First-principles data

beta-silicon nitride, hydrogen–vacancy defect pair (Hᵢ–V_N), at the N site with 3 Si neighbors (average distance 1.74 Å), spin moment 1 μB in the -1 charge state and 0 μB in the -2 charge state, with the -2 charge state in a metastable structure
functional: r2SCAN
remark: one charge is never the lowest (negative U); such energies were too low in their lab check
vertical emission energy if radiative (electron capture at charge -1): 0.49 eV
vertical photoionization energy (electron release from charge -2): 2.60 eV
vertical emission energy if radiative (hole capture at charge -2): 2.39 eV
vertical photoionization energy (hole release from charge -1): 4.50 eV

magnesium oxide, technetium substituting for magnesium (Tc_Mg), charge +2, spin 3/2, about Oh symmetry, nucleus: Mg with 6 O at 2.05 to 2.15 Å, 3.04 Å from the atom with the most spin, mean of 12 alike
functional: DD-PBE0 on HSE06 geometries
quadrupole coupling eQVzz/h of ²⁵Mg: -2.13 MHz
net spin on the atom (in its Voronoi cell): 0.001 electrons

pristine Mo(110), one impact of a neutral 25 eV Ne atom, θi = 0° from the normal, aim point 0.1 Å off the topmost Mo, impact parameter b = 0.10 Å (top Mo) and 1.47 Å (Mo, 2.1 Å deep), T_slab = 0 K, depth = 0 at the topmost host atom, positive downward
functional: r2SCAN molecular dynamics
remark: one trajectory, not a mean
kinetic energy of the slab (at 28.7 fs): 11.40 eV
kinetic energy of the slab (at 34.7 fs): 8.98 eV
kinetic energy of the slab (at 40.8 fs): 6.61 eV
kinetic energy of the slab (at 81.3 fs): 3.83 eV
kinetic energy of the slab (at 290.6 fs): 4.36 eV

a 6-layer stack of WSe2 in AbA CaC AbA BcB AbA BcB stacking, sites lettered from the bottom, anions in capitals
functional: rev-vdW-DF2
remark: not checked against measurements
mean electrostatic potential at layer 2's atoms minus layer 1's (from the bottom): 61.0 mV
mean electrostatic potential at layer 3's atoms minus layer 2's (from the bottom): -52.1 mV
mean electrostatic potential at layer 4's atoms minus layer 3's (from the bottom): -51.5 mV
mean electrostatic potential at layer 5's atoms minus layer 4's (from the bottom): 50.2 mV
mean electrostatic potential at layer 6's atoms minus layer 5's (from the bottom): -60.9 mV

ordered ZnSe₀.₂₅S₀.₇₅ in P4̄3m, boron substituting for sulfur (B_S), ordered alloy, elemental reference states for all atomic chemical potentials
functional: r2SCAN with HSE06 band edges
remark: not checked against measurements
formation energy with Fermi level in mid gap: 5.86 eV
most stable charge with Fermi level in mid gap: -1 e

free-standing α-Ga₂O₃ in the corundum structure (R3̄c, (101̄0) slab, thickness = 9 cation layers), pristine surface, indexed using lattice parameters 5.0, 5.0 and 13.4 Å
functional: r2SCAN+rVV10
remark: this method missed its lab check
change from the bulk in the spacing between cation layers 1 and 2 (counted from the surface, mean of both faces): -21.8 %
change from the bulk in the spacing between cation layers 2 and 3 (counted from the surface, mean of both faces): 13.4 %
change from the bulk in the spacing between cation layers 3 and 4 (counted from the surface, mean of both faces): -4.5 %
change from the bulk in the spacing between cation layers 4 and 5 (counted from the surface, mean of both faces): 1.2 %

N replacing O near the interface of SiO₂ on the polar Al₀.₂₅Ga₀.₇₅N surfaces, 2.1 Å from interface 2 into the amorphous SiO₂, N-polar (0001̄) Al₀.₂₅Ga₀.₇₅N/SiO₂ interface, site with 1 Ga + 1 Si neighbours
functional: HSE06
remark: one site in one model
net spin moment (charge state +1): 0.00 μB
length of the N atom's shortest bond, to O (charge state +1): 1.476 Å
intrinsic atomic orbital (IAO) charge of the N atom (charge state +1): -0.60 e

amorphous oxide of Ga and Zn in the atomic ratio 1:2, O atom (bonded to 1 Ga and 2 Zn at 1.82 to 1.92 Å), sample 4, generated by quenching, no defect introduced
functional: HSE06 on r2SCAN geometries
remark: such values missed their lab check; a learned potential made the glass
quadrupole coupling C_Q of ¹⁷O: 5.84 MHz

monoclinic HfO2 in P21/c, Nb on Hf's site next to Sn on Hf's site, charge 0, spin 1/2, about C1 symmetry, nucleus: Nb with 7 O at 1.98 to 2.27 Å, part of the defect and with the most spin
functional: DD-PBE0 on HSE06 geometries
remark: transition-metal guests' couplings missed their lab check; much of the isotropic part may be the PAW potential's error; the PAW potential put a test molecule's isotropic part far off; the orbital term is left out, and may be large
isotropic ⁹³Nb hyperfine coupling a: -236 MHz

amorphous In-Ga-Zn oxide (In:Ga:Zn = 3:1:2), O atom (bonded to 2 In and 1 Ga; 2.93 Å from the defect) at an O vacancy (charge +2; the missing O was bonded to 2 In and 1 Zn; nearest metals Zn at 2.2 Å, In at 2.6 Å, In at 2.6 Å, Zn at 2.9 Å and In at 3.1 Å)
functional: HSE06 on r2SCAN geometries
remark: such values missed their lab check; a learned potential made the glass
quadrupole coupling C_Q of ¹⁷O: 5.19 MHz

TaN in P-6m2, Hf on Ta's site, rich limits set by the pure elements or spontaneous vacancies, ignoring other compounds
functional: r2SCAN
remark: not checked against measurements
solution energy (Ta-rich, Hf from bulk Hf): -0.35 eV
solution energy (N-rich, Hf from bulk Hf): -3.00 eV

amorphous oxide of In and Ga in the atomic ratio 1:1, O atom (bonded to 2 In and 2 Ga; 3.55 Å from the defect) at interstitial H (charge +1; as a hydroxyl; nearest metals In at 2.7 Å, In at 2.7 Å, In at 2.8 Å, Ga at 3.0 Å and Ga at 3.4 Å)
functional: r2SCAN
remark: such values missed their lab check; a learned potential made the glass
quadrupole coupling C_Q of ¹⁷O: 3.36 MHz
field-gradient asymmetry η: 0.20

the reaction Ni(tmeda)Cl* + Al(CH3)2Cl2* → Ni(tmeda)(CH3)Cl* + Al(CH3)Cl2* on Al-terminated NiAl(100), tmeda: tetramethylethylenediamine
functional: harmonic transition-state theory on r2SCAN+rVV10//rev-vdW-DF2
remark: the same calculation in rev-vdW-DF2 missed its lab check on barriers
log10 of the forward rate constant in s⁻¹ (200 °C, per site at unit coverages): -6.3
log10 of the forward rate constant in s⁻¹ (300 °C, per site at unit coverages): -3.1
log10 of the forward rate constant in s⁻¹ (400 °C, per site at unit coverages): -0.9

reaction Ge(GeH₃)Cl₃(g) + e⁻ → GeCl₃(g) + GeH₃⁻(g)
functional: CCSD(T)//ωB97X-D3(BJ)
remark: not checked against measurements
thermochemical threshold energy at 0 K: 1.34 eV

aluminum oxide, Al knock-on, corundum lattice, primary knock-on atom with 6 bonds to O, 190-atom simulation cell at 0 K, initial velocity along [0.22 -0.47 0.25 1], 41° off the direction of a bond partner, impact parameter 0.7 Å for the Al atom 2.6 Å ahead, one run at a recoil energy of 39.1 eV
functional: r2SCAN molecular dynamics
distance of the struck atom from its site (at 3.36 fs): 0.55 Å
distance of the struck atom from its site (at 4.73 fs): 0.76 Å
distance of the struck atom from its site (at 7.62 fs): 1.15 Å
distance of the struck atom from its site (at 11.16 fs): 1.46 Å
distance of the struck atom from its site (at 15.93 fs): 1.65 Å
distance of the struck atom from its site (at 24.04 fs): 1.72 Å

initially bare Al(111), then modified (added H: 14.5 per nm²), recoil ejection of AlH from the surface, kick along the outward normal to the group AlH as a whole, which has 3 Al-H bonds to the surface and whose Al lies 1.58 Å below the highest atom, 0.83 nm² cell at 0 K, one trajectory after a recoil of 4.146 eV, the departing fragment being the kicked atoms with any ligands that hung on them, less any that have broken away
functional: r2SCAN molecular dynamics
rise of the departing fragment (at 9.99 fs): 0.52 Å
rise of the departing fragment (at 22.38 fs): 1.05 Å
rise of the departing fragment (at 36.94 fs): 1.53 Å
rise of the departing fragment (at 52.04 fs): 2.02 Å
rise of the departing fragment (at 69.55 fs): 2.53 Å
rise of the departing fragment (at 92.38 fs): 3.00 Å

one Br atom on free-standing graphene with a divacancy whose 4 rim atoms are replaced by N, at the transition state for passing through
functional: r2SCAN+rVV10
harmonic wavenumber of the guest with the sheet held still (highest mode): 281 cm-1
harmonic wavenumber of the guest with the sheet held still (2nd highest mode): 201 cm-1

wurtzite ZnO in P63mc, Mg on Zn's site next to interstitial Li, charge +1, Cs symmetry, local vibrational mode: the 3rd highest of 5, in a phonon gap
functional: RPBE at r2SCAN's lattice
remark: its lab check passed, but had no case like this
harmonic wavenumber: 310 cm-1

amorphous In-Ga-Zn-O (In:Ga:Zn = 5:1:6), In atom (bonded to 5 O; 3.82 Å from the defect) at an O vacancy with one H 3.7 Å away (charge -1; as H on metal; the missing O was bonded to 2 In and 2 Zn; the metals nearest to the vacant site are Zn at 1.8 Å, In at 2.0 Å, Zn at 2.3 Å, In at 2.7 Å and In at 3.4 Å)
functional: r2SCAN
remark: not checked against measurements; a learned potential made the glass; it may ionize in a larger cell; metals trap two of the electrons, and in HSE06 such forms are almost never as stable as charge +1; without the cell's charged background, about 0.2 eV higher per unit of positive charge; with the core hole its sign may differ
initial-state In 1s binding-energy shift (relative to its element's mean in the defect-free film): -0.02 eV
initial-state In 1s binding-energy shift (relative to the same atom without the defect): 0.02 eV

the aqueous cleavage of the In-As bond of InCl2(H2O)-AsH2 (a cluster model of InAs) by HCl, 3 further explicit waters, etchant at 1 mol/L, its parts already together, a path on which the metal first binds the new group
functional: ωB97M-V/C-PCM//B3LYP-D4
remark: this method missed its lab check; includes the metal's uptake of water; the metal may hold too few waters
Gibbs energy of the product complex relative to the separated reactants (25 °C): -26.9 kJ/mol

aluminum nitride, hydrogen–germanium defect pair (Hᵢ–Ge_Al), charge -1, spin 1/2, about Cs symmetry, nucleus: Al with 4 N at 1.87 to 1.90 Å, 6.23 Å from the atom with the most spin, mean of 2 alike
functional: r2SCAN on HSE06 geometries
remark: this charge is never the stable one; rough, as it's sensitive to the k-mesh; the isotropic part lacks core polarization
isotropic ²⁷Al hyperfine coupling a: 8.37 MHz
axial ²⁷Al hyperfine coupling b (A∥ = a + 2b): 0.14 MHz

clean CoSi₂(111) with the surface stacking sequence Si/Co/Si, surface Si atom (bonded to 3 Co and Si, and to N of the adsorbate; 0.1 Å above the adsorbate-free surface's top heavy atom) beside intact adsorbed Al(NMe2)3, adsorbate coverage of 0.91 per nm²
functional: RPBE ΔSCF on r2SCAN+rVV10 geometries
remark: its lab check passed, but had no case like this
core-level Si 2p3/2 binding energy (from the Fermi level, calibrated to one measured line): 99.56 eV
core-level Si 2p3/2 binding-energy shift (relative to the substrate's own line): 0.06 eV

h-boron nitride, aluminum–aluminum defect pair (Al_B–Al_B), at the measured lattice, charge +1, spin 1/2, about C2 symmetry, nucleus: N with 2 B at 1.42 to 1.43 Å and 1 Al at 1.77 Å, 2.63 Å from the atom with the most spin, mean of 2 alike
functional: HSE06
principal ¹⁴N hyperfine value (smallest in size): 5.28 MHz
principal ¹⁴N hyperfine value (middle in size): 5.49 MHz
principal ¹⁴N hyperfine value (largest in size): 20.0 MHz
core-polarization part of the isotropic ¹⁴N hyperfine coupling: -4.63 MHz

amorphous Ga-Zn oxide (Ga:Zn = 5:1), O atom (bonded to 2 Ga and 1 Zn; 2.80 Å from the defect) at an O vacancy (charge 0; the missing O was bonded to 3 Ga; nearest metals Ga at 1.5 Å, Ga at 1.6 Å, Ga at 2.2 Å, Ga at 3.1 Å and Zn at 3.5 Å)
functional: r2SCAN
remark: such values missed their lab check; a learned potential made the glass
quadrupole coupling C_Q of ¹⁷O: 5.42 MHz
field-gradient asymmetry η: 0.35